Simulation summary

compound; symmetry; system; method; remark; result
cubic BaSnO3; -; tungsten-for-tin substitution, on 1 of 8 sublattice sites; DFT-r2SCAN; -; "length of lattice vector a 4.165 angstrom; mean dopant-site bond length (CN = 6) 1.949 angstrom; relative variation of the volume per atom 2.510 %"
Ta3AlB8; P6/mmm, No. 191; chlorine-for-boron substitution (site 1 of 2), Cl doping level: 4.17%; DFT-r2SCAN; -; "length of lattice vector a 3.075 angstrom; c lattice constant 14.46 angstrom; mean dopant-site bond length (CN = 3) 2.227 angstrom; relative variation of the volume per atom 8.237 %"
VMnCoSi; F-43m; -; DFT-r2SCAN; doubtful; length of lattice vector a 5.624 angstrom
TaMo15; Pm-3m; W substituting for Mo (site 2 of 4), 1 in 30; DFT-r2SCAN; -; "length of lattice vector a 6.319 angstrom; mean dopant-site bond length (CN = 8) 2.734 angstrom; relative variation of the volume per atom 0.051 %"
Mn2FeB2; P4/mbm, No. 127; -; DFT-PBEsol; -; "length of lattice vector a 5.362 angstrom; c lattice constant 2.934 angstrom; density 7.373 g/cc; mean NN distance 2.019 angstrom; shortest interatomic distance d_min 1.821 angstrom"
HfTiGe2O8; P2; Si substituting for Ge (site 1 of 2), 1 in 8; DFT-r2SCAN; -; "length of lattice vector a 4.535 angstrom; length of lattice vector b 5.435 angstrom; c lattice constant 4.892 angstrom; mean dopant-site bond length (CN = 6) 1.826 angstrom; relative variation of the volume per atom -1.003 %"
full-Heusler MnFe2Si; -; tin-for-iron substitution, on 1 of 16 sublattice sites; DFT-PBEsol; -; "length of lattice vector a 5.589 angstrom; mean dopant-site bond length (CN = 8) 2.561 angstrom; relative variation of the volume per atom 3.730 %"
Hf3Ge; P1, No. 1; gallium-for-germanium substitution, on 1 of 8 sublattice sites; DFT-r2SCAN; -; "length of lattice vector a 5.439 angstrom; length of lattice vector b 8.200 angstrom; c lattice constant 8.209 angstrom; mean dopant-site bond length (CN = 9) 2.835 angstrom; relative variation of the volume per atom 0.175 %"